Computed values

- N8 Si5 Zr1 (space group I4̄, no. 82), neutral Si vacancy (V_Si) (site 2 of 2), 28-site supercell, all Δμ = 0 relative to the elemental phases: SevenNet-l3i5 (machine-learned potential) (remark: doubtful: the cell, or its vacuum, may be too small for this result) E_f 7.17 eV
- tantalum digermanide (space group P3₂12, no. 153), neutral C interstitial (Cᵢ), 27-atom host supercell, Ta-rich regime: DFT-PBEsol E_f 3.64 eV
- Pb2 S1 Se1 (space group R3̄m, no. 166), neutral Se on the Pb site (Se_Pb), 28-site supercell, all Δμ = 0 relative to the elemental phases: DFT (LDA) (remark: doubtful: it includes the strain energy of another functional's geometry) E_f 2.40 eV
- Ti3CN2 (space group P-3m1), neutral Ti vacancy (site 1 of 3), 48-atom cell, from the pure elements: r2SCAN+rVV10 (remark: doubtful: it includes the strain energy of another functional's geometry) E_f 3.60 eV
- S5 Sc4 Se1, neutral S vacancy (V_S) (site 3 of 5) in a sheet, 30-site supercell, all Δμ = 0 relative to the elemental phases: SevenNet-l3i5 (machine-learned potential) E_f 1.54 eV
- Mo2 S3 Te1 (space group P3m1, no. 156), neutral Mo vacancy (V_Mo) (next to 3 S and 3 Te), 24-site supercell, all Δμ = 0 relative to the elemental phases: PBE+D3(BJ) E_f 3.97 eV
- Ta2NbAl9 (space group C2/m), neutral Ta vacancy, 24-atom cell, from the pure elements: DFT-PBE (remark: doubtful: it includes the strain energy of another functional's geometry) E_f 1.78 eV
- tantalum nitride (space group P6̄2m, no. 189), neutral Ta vacancy (V_Ta) (6-fold site), 36-atom host supercell, Ta-rich regime: DFT-PBE (remark: doubtful: it includes the strain energy of another functional's geometry) E_f 3.60 eV
- Ti6AgAu (space group Fm-3m), neutral Ag vacancy, 32-atom cell, from the pure elements: PET-OMat-S (machine-learned potential) E_f 2.11 eV
- nickel disilicide (space group Fm3̄m, no. 225), neutral Ni on the Si site (Ni_Si), 24-atom host supercell, Ni-rich regime: DFT-PBEsol (remark: doubtful: it includes the strain energy of another functional's geometry) E_f -0.73 eV
- Mo2 S1 Te3 (space group P3m1, no. 156), neutral S vacancy (V_S), 24-site supercell, all Δμ = 0 relative to the elemental phases: rev-vdW-DF2 E_f 3.65 eV
- Al1 Cu1 (space group P1̄, no. 2), neutral Al vacancy (V_Al) (next to 3 Al and 8 Cu), 30-atom host supercell, Al-rich regime: DFT-PBE E_f 1.53 eV
- Th2Co17 (space group R-3m), neutral Co vacancy (site 3 of 4), 38-atom cell, Co-rich: MACE-MPA-0 (machine-learned potential) E_f 1.54 eV
- Hf1 O8 Zr3 (space group Pmm2, no. 25), neutral H interstitial (Hᵢ), 24-site supercell, all Δμ = 0 relative to the elemental phases: SevenNet-0 (machine-learned potential) E_f 1.54 eV
- GeSi5N8 (space group R-3m), neutral N vacancy (next to 1 Ge and 3 Si), 28-atom cell, from the pure elements: MACE-MPA-0 (machine-learned potential) E_f 4.11 eV
- Al5 Cu1 Mo1 W1 (space group P4/mmm, no. 123), neutral Al on the Cu site (Al_Cu), 32-site supercell, all Δμ = 0 relative to the elemental phases: DFT (LDA) (remark: doubtful: it includes the strain energy of another functional's geometry) E_f -0.46 eV
- Nb2Cr2CN (space group P21/m), neutral Cr vacancy (next to 1 C), 24-atom cell, from the pure elements: MACE-MPA-0 (machine-learned potential) E_f 2.90 eV
- CdPtF6 (space group R-3), neutral Pt vacancy, 32-atom cell, from the pure elements: DFT-PBE E_f 9.44 eV
- Cd5 S1 Se5 Zn1 (space group Pm, no. 6), neutral Se vacancy (V_Se) (site 4 of 5), 24-site supercell, all Δμ = 0 relative to the elemental phases: DFT-PBE E_f 2.67 eV
- La4 O9 Y2 (space group P1̄, no. 2), neutral Y vacancy (V_Y), 30-site supercell, all Δμ = 0 relative to the elemental phases: DFT-PBEsol E_f 12.36 eV
- CaF2-type cobalt disilicide, neutral Si vacancy (V_Si), 24-atom host supercell, Co-rich regime: MACE-MPA-0 (machine-learned potential) E_f 1.50 eV
- SnGe3 (space group P3m1), neutral Sn vacancy (next to 1 Ge and 3 Sn), 36-atom cell, Sn-rich: DFT-PBEsol E_f 0.14 eV
- zinc-blende cadmium selenide (space group F4̄3m, no. 216), neutral Cd vacancy (V_Cd), 32-atom host supercell, Se-rich regime: DFT-PBEsol E_f 2.17 eV
- Cd1 Se2 Zn1 (space group P4̄m2, no. 115), neutral Cd vacancy (V_Cd), 32-site supercell, all Δμ = 0 relative to the elemental phases: DFT (LDA) E_f 3.05 eV